Simulation summary

beta-K2SO4-type Rb2CoCl4 was studied in PBEsol+DMFT at 600 K, where its magnetic-ion contribution to the states at the poorer edge of that gap equals 85 %.
Within PBEsol+DMFT at 600 K, ZnCr2S4 in Imma (double counting: following, kelvin: 600) is found to have a magnetic-ion contribution to the states at the poorer edge of that gap of 34 %.
Within PBEsol+DMFT at 600 K, CsCoTaTe4 in I-4, tetragonal (double counting: following, kelvin: 600) is found to have a magnetic-ion contribution to the states at the poorer edge of that gap of 34 %.
ZnMnGa4Se8 in P-4, tetragonal was studied in PBEsol+DMFT at 600 K, where its magnetic-ion contribution to the states at the poorer edge of that gap equals 0.0 %.
La2MnGaO6 in C2/m (double counting: following, kelvin: 600) was studied in PBEsol+DMFT at 600 K, where its magnetic-ion contribution to the states at the poorer edge of that gap equals 62 %.
NaFeO2 in Pna21 was studied in PBEsol+DMFT at 600 K, where its magnetic-ion contribution to the states at the poorer edge of that gap equals 47 %.
Mn2O3 in Ibca, orthorhombic (double counting: following, kelvin: 600) was studied in PBEsol+DMFT at 600 K, where its magnetic-ion contribution to the states at the poorer edge of that gap equals 63 %.
Lu2MnSe4 in Fd-3m, cubic was studied in PBEsol+DMFT at 600 K, where its magnetic-ion contribution to the states at the poorer edge of that gap equals 0.0 %.